Calculated properties

Q: What does DFT-HSE06 give for AgKTe<sub>2</sub> (P4/mbm)?
A: The calculated E<sub>g</sub>^dir is 0.99 eV.

Q: What does DFT-HSE06 give for O<sub>12</sub>WY<sub>6</sub> (R-3)?
A: The calculated E<sub>g</sub>^dir is 4.77 eV, the crystallographic density D<sub>x</sub> is 5.92 g/cm3 and the energy relative to competing phases is -14 meV atom⁻¹.
Measurements on O12WY6 (Fm-3m) find a density of 6000 kg/m³, or 6 g/cm³.